According to rev-vdW-DF2, Zr<sub>2</sub>TiSe<sub>4</sub>Te<sub>2</sub> (space group C2/m, No. 12) has a formation enthalpy of -1.11 eV/atom.